Simulation summary

When an N atom (bonded to 2 C and Sn) of intact adsorbed Sn(NMe2)4 on clean surface of InGaZnO$_{4}$ in the amorphous phase (coverage 0.86 per nm²) is calculated with r2SCAN ΔSCF on r2SCAN+rVV10 geometries (remark: not checked against measurements; one small patch, and a learned potential made the glass), the core-level N 1s binding-energy shift (relative to N bonded to 2 C and Sn in gaseous Sn(NMe2)4) is 0.25 eV, the initial-state part of the N 1s shift (relative to N bonded to 2 C and Sn in gaseous Sn(NMe2)4) is 1.17 eV and the final-state (screening) part of the N 1s shift (relative to N bonded to 2 C and Sn in gaseous Sn(NMe2)4) is -0.92 eV.
When an N atom (in C9H24HfN3; bonded to 2 C and Hf; one of 2 alike) of the adsorbed product of the step O-H* + Hf(NEtMe)4 → O-Hf(NEtMe)3* + HNEtMe on hydroxylated monoclinic HfO$_{2}$(001) surface (7.6 bridging OH/nm²) (coverage 0.95 per nm²) is calculated with HSE06 ΔSCF on r2SCAN+rVV10 geometries (remark: not checked against measurements; the product may have lower forms), the core-level N 1s binding-energy shift (relative to N bonded to 2 C and Hf in gaseous Hf(NEtMe)4) is -0.46 eV.
When a vacancy of Ga next to a vacancy of N in wurtzite GaN (P63mc) (charge 0, atom: N with 3 Ga at 1.85 to 1.86 Å, 2.1 Å from the defect) is calculated with r2SCAN ΔSCF (remark: such values missed their lab check), the core-level N 1s binding-energy shift (relative to the perfect crystal) is -1.56 eV, the initial-state part of the N 1s shift (relative to the perfect crystal) is -1.55 eV and the final-state (screening) part of the N 1s shift (relative to the perfect crystal) is -0.01 eV.
We ran HSE06 ΔSCF on r2SCAN+rVV10 geometries on an N atom (in C12H31MoN4; bonded to H, C and Mo; accepting an H bond from O) of the adsorbed product of the step O-H* + Mo(NtBu)2(NMe2)2 → O-Mo(NtBu)(NHtBu)(NMe2)2* on α-cristobalite SiO$_{2}$ (101) with silanol number α$_{OH}$ = 4.9 nm⁻² (single silanols) (coverage 0.61 per nm²) (remark: not checked against measurements; the product may have lower forms) and found that its core-level N 1s binding-energy shift (relative to N bonded to C and Mo in gaseous Mo(NtBu)2(NMe2)2) is 0.91 eV.
When an N atom (bonded to 4 Si at 1.83 to 1.95 Å; 5.4 Å from the defect's centre; 0.6 Å into the amorphous Si3N4 from the interface) at a Si vacancy with added 2 H (charge +1; spin moment 1 μB; 3.8 Å into the Si from the interface) in a stack of Si$_{3}$N$_{4}$/Si(001) interface is calculated with r2SCAN ΔSCF on HSE06 geometries (remark: atoms' shifts narrowly missed their lab check; one small model of the interface; the mean of any spin-split line), the core-level N 1s binding-energy shift (relative to the same atom without the defect) is 1.72 eV.
When an N atom (bonded to 2 H and C, and to Co of the surface) of intact adsorbed aniline on bare Co(0001) (coverage 1.19 per nm²) is calculated with r2SCAN ΔSCF on r2SCAN+rVV10 geometries (remark: not checked against measurements), the core-level N 1s binding-energy shift (relative to N bonded to 2 H and C in gaseous aniline, after adding the adsorbate-free surface's work function) is 0.15 eV, the initial-state part of the N 1s shift (relative to N bonded to 2 H and C in gaseous aniline, after adding the adsorbate-free surface's work function) is 2.84 eV and the final-state (screening) part of the N 1s shift (relative to N bonded to 2 H and C in gaseous aniline, after adding the adsorbate-free surface's work function) is -2.69 eV.
When an N atom (in C6H18N3Ti; bonded to 2 C and Ti, and to Ru of the surface) of the adsorbed product of the step Ti(NMe2)4 → Ti(NMe2)3* + NMe2* on Ru(0001), with a quarter layer of O in hcp hollows (2×2) (coverage 0.99 per nm²) is calculated with r2SCAN ΔSCF on r2SCAN+rVV10 geometries (remark: not checked against measurements; the product may have lower forms), the core-level N 1s binding-energy shift (relative to N bonded to 2 C and Ti in gaseous Ti(NMe2)4, after adding the adsorbate-free surface's work function) is 0.51 eV, the initial-state part of the N 1s shift (relative to N bonded to 2 C and Ti in gaseous Ti(NMe2)4, after adding the adsorbate-free surface's work function) is 2.77 eV and the final-state (screening) part of the N 1s shift (relative to N bonded to 2 C and Ti in gaseous Ti(NMe2)4, after adding the adsorbate-free surface's work function) is -2.26 eV.
When an N atom (bonded to 3 Si at 1.70 to 1.75 Å; 6.5 Å into the amorphous Si3N4 from the interface) in a stack of SiO$_{2}$/Si$_{3}$N$_{4}$ (model 2) is calculated with PBEsol ΔSCF on HSE06 geometries (remark: atoms' shifts narrowly missed their lab check; one small model of the interface), the core-level N 1s binding-energy shift (relative to the mean line inside the amorphous Si3N4) is 0.29 eV, the initial-state part of the N 1s shift (relative to the mean line inside the amorphous Si3N4) is 0.32 eV and the final-state (screening) part of the N 1s shift (relative to the mean line inside the amorphous Si3N4) is -0.03 eV.
We ran PBEsol ΔSCF on r2SCAN geometries on Sb replacing N in β-Si$_{3}$N$_{4}$ (#176) (charge -2, on the N site with 3 Si at 1.73 to 1.74 Å, atom: N with 2 Si at 1.65 to 1.66 Å, 2.7 Å from the defect) (remark: such values missed their lab check) and found that its core-level N 1s binding-energy shift (relative to the same site in the perfect crystal) is -3.13 eV and its core-level N 1s binding-energy shift (relative to the mean over N's sites in the perfect crystal) is -3.03 eV.
When an N atom (bonded to 3 H, and to Mg of the surface) of intact adsorbed NH3 on clean (100)-oriented MgO surface (coverage 0.71 per nm²) is calculated with PBEsol ΔSCF on r2SCAN+rVV10 geometries (remark: not checked against measurements), the core-level N 1s binding-energy shift (relative to N bonded to 3 H in gaseous NH3) is -0.30 eV.
We ran PBEsol ΔSCF on r2SCAN geometries on N replacing C paired with a H interstitial defect in 4H-SiC (4H polytype, charge 0, on the C site with 4 Si at 1.89 Å, atom: N with 4 Si at 1.84 to 1.93 Å, part of the defect) (remark: such values missed their lab check) and found that its core-level N 1s binding-energy shift (relative to N on C's site at charge +1) is -0.77 eV.
When an N atom (bonded to 2 C and Sn, and to Mo of the surface; one of 2 alike) of intact adsorbed Sn(NMe2)4 on Mo(110) slab with a p(2×1) array of O adatoms in threefold-coordinated hollows (½ monolayer) (coverage 0.89 per nm²) is calculated with PBEsol ΔSCF on r2SCAN+rVV10 geometries (remark: not checked against measurements), the core-level N 1s binding-energy shift (relative to N bonded to 2 C and Sn in gaseous Sn(NMe2)4, after adding the adsorbate-free surface's work function) is 0.21 eV.
When an N atom (in C6H6N; bonded to H and C, and to Zr of the surface) of the adsorbed product of the step OH* + aniline → NHPh* + H2O on hydroxylated monoclinic ZrO2(-111), with 4.5 bridging OH per nm² (coverage 0.75 per nm²) is calculated with HSE06 ΔSCF on r2SCAN+rVV10 geometries (remark: not checked against measurements; the product may have lower forms), the core-level N 1s binding-energy shift (relative to N bonded to 2 H and C in gaseous aniline) is -3.30 eV.
We ran r2SCAN ΔSCF on r2SCAN+rVV10 geometries on an N atom (bonded to 3 H, and to Al of the surface) of intact adsorbed NH3 on amorphous Al$_{2}$O$_{3}$ with 7.2 F atoms/nm² (coverage 0.90 per nm²) (remark: not checked against measurements; one small patch, and a learned potential made the glass; the surface is metastable, as it has a lower form; a bond of the surface opens) and found that its core-level N 1s binding-energy shift (relative to N bonded to 3 H in gaseous NH3) is 2.33 eV, its initial-state part of the N 1s shift (relative to N bonded to 3 H in gaseous NH3) is 3.47 eV and its final-state (screening) part of the N 1s shift (relative to N bonded to 3 H in gaseous NH3) is -1.14 eV.
When an N atom (bonded to 1 Si at 1.91 Å and 3 Ga at 1.97 to 2.17 Å; 5.1 Å from the defect's centre; 0.6 Å into the Al0.25Ga0.75N from the interface at the N face (000-1) of Al0.25Ga0.75N) at an N vacancy (charge +3; 2.3 Å into the amorphous Si3N4 from the interface at the N face (000-1) of Al0.25Ga0.75N) in a stack of Si3N4 on the polar faces of Al0.25Ga0.75N is calculated with HSE06 ΔSCF (remark: atoms' shifts narrowly missed their lab check; one small model of the interface; includes a wider rearrangement of the stack), the core-level N 1s binding-energy shift (relative to the mean line inside the Al0.25Ga0.75N without the defect) is 1.40 eV.
When an N atom (in H9NSi3; bonded to 3 Si, and to Ti of the surface) of reacted trisilylamine (rearranged) on clean (100)-oriented TiN surface (coverage 0.86 per nm²) is calculated with RPBE ΔSCF on r2SCAN+rVV10 geometries (remark: not checked against measurements; other products may be lower), the core-level N 1s binding-energy shift (relative to N bonded to 3 Si in gaseous SiH3(NSi2H6), after adding the adsorbate-free surface's work function) is -3.05 eV.
When a substitutional Ga impurity paired with a substitutional N impurity in Si (charge 0, atom: N with 3 Si at 1.87 to 1.88 Å, part of the defect) is calculated with PBEsol ΔSCF on r2SCAN geometries (remark: such values missed their lab check; one k-point can split like atoms by about 0.3 eV), the core-level N 1s binding-energy shift (relative to N on Si's site at charge -1) is 0.82 eV.
When an N atom (in C6H18HfN3; bonded to 2 C and Hf; one of 2 alike) of the adsorbed product of the step Hf(NMe2)4 → Hf(NMe2)3* + NMe2* on bare Al(111) (coverage 0.91 per nm²) is calculated with r2SCAN ΔSCF on r2SCAN+rVV10 geometries (remark: not checked against measurements; the product may have lower forms; the hole is probably overscreened in this small cell), the core-level N 1s binding-energy shift (relative to N bonded to 2 C and Hf in gaseous Hf(NMe2)4, after adding the adsorbate-free surface's work function) is -0.65 eV and the final-state (screening) part of the N 1s shift (relative to N bonded to 2 C and Hf in gaseous Hf(NMe2)4, after adding the adsorbate-free surface's work function) is -1.87 eV.
When Ge on Al's site next to a vacancy of Al in wurtzite AlN (P63mc) (charge -2, atom: N with 3 Al at 1.79 Å, 2.1 Å from the defect) is calculated with HSE06 ΔSCF on r2SCAN geometries (remark: such values missed their lab check), the core-level N 1s binding-energy shift (relative to the perfect crystal) is -2.64 eV.
We ran PBEsol ΔSCF on r2SCAN+rVV10 geometries on an N atom (in C6H19N3Si; bonded to H, 2 C and Si) of reacted SiH(NMe2)3 (rearranged) on Ir(111), with a quarter layer of O in fcc hollows (2×2) (coverage 0.98 per nm²) (remark: not checked against measurements; other products may be lower; the hole is probably overscreened in this small cell) and found that its core-level N 1s binding-energy shift (relative to N bonded to 2 C and Si in gaseous SiH(NMe2)3, after adding the adsorbate-free surface's work function) is 2.67 eV.
When an N atom (bonded to 2 H and N, and to W of the surface; one of 2 alike) of intact adsorbed N2H4 on bare W(110) (coverage 0.88 per nm²) is calculated with r2SCAN ΔSCF on r2SCAN+rVV10 geometries (remark: not checked against measurements), the core-level N 1s binding-energy shift (relative to N bonded to 2 H and N in gaseous N2H4, after adding the adsorbate-free surface's work function) is 0.22 eV, the initial-state part of the N 1s shift (relative to N bonded to 2 H and N in gaseous N2H4, after adding the adsorbate-free surface's work function) is 3.90 eV and the final-state (screening) part of the N 1s shift (relative to N bonded to 2 H and N in gaseous N2H4, after adding the adsorbate-free surface's work function) is -3.68 eV.
We ran RPBE ΔSCF on r2SCAN+rVV10 geometries on an N atom (in C6H18N3Ti; bonded to 2 C and Ti; one of 3 alike) of the adsorbed product of the step Ti(NMe2)4 → Ti(NMe2)3* + NMe2* on pristine Cu(111) (coverage 1.14 per nm²) (remark: not checked against measurements; the product may have lower forms) and found that its core-level N 1s binding-energy shift (relative to N bonded to 2 C and Ti in gaseous Ti(NMe2)4, after adding the adsorbate-free surface's work function) is -0.07 eV.
When an N atom (in C6H18HfN3; bonded to 2 C and Hf, and to Ge of the surface) of the adsorbed product of the step Hf(NMe2)4 → Hf(NMe2)3* + NMe2* on bare Ge(100) slab with p(2×2) dimer buckling (coverage 0.78 per nm²) is calculated with PBEsol ΔSCF on r2SCAN+rVV10 geometries (remark: not checked against measurements; the product may have lower forms), the core-level N 1s binding-energy shift (relative to N bonded to 2 C and Hf in gaseous Hf(NMe2)4) is 0.84 eV.
When an N atom (bonded to 1 H at 1.02 Å and 2 Si at 1.69 to 1.71 Å; 5.0 Å into the amorphous Si3N4 from the interface) in a stack of Si$_{3}$N$_{4}$/GaN(1$\bar{1}$00) interface is calculated with PBEsol ΔSCF on HSE06 geometries (remark: atoms' shifts narrowly missed their lab check; one small model of the interface; includes this model's interface dipole), the core-level N 1s binding-energy shift (relative to the mean line inside the GaN) is 0.03 eV, the initial-state part of the N 1s shift (relative to the mean line inside the GaN) is -1.18 eV and the final-state (screening) part of the N 1s shift (relative to the mean line inside the GaN) is 1.21 eV.
When an N atom (bonded to 4 Ga at 1.92 to 1.98 Å; 0.7 Å into the GaN from the interface at the N face (000-1) of GaN) in a stack of SiO$_{2}$ on polar GaN surfaces is calculated with HSE06 ΔSCF (remark: atoms' shifts narrowly missed their lab check; one small model of the interface), the core-level N 1s binding-energy shift (relative to the mean line inside the GaN) is -0.04 eV.
When C replacing N in c-BN (charge +1, atom: N with 4 B at 1.51 to 1.62 Å, 2.6 Å from the defect) is calculated with HSE06 ΔSCF on r2SCAN geometries (remark: such values missed their lab check; less sure, as charge may have moved towards the hole), the core-level N 1s binding-energy shift (relative to the perfect crystal) is 0.86 eV.
When an N atom (bonded to 1 H at 1.03 Å and 3 Si at 1.80 to 1.83 Å; bonded to the added H; 1.9 Å into the amorphous Si4O5N2 from the interface) at interstitial H (charge +1; 1.7 Å into the amorphous Si4O5N2 from the interface) in a stack of Si4O5N2 on Si(001) is calculated with HSE06 ΔSCF (remark: atoms' shifts narrowly missed their lab check; one small model of the interface), the core-level N 1s binding-energy shift (relative to the mean line inside the amorphous Si4O5N2 without the defect) is 2.10 eV.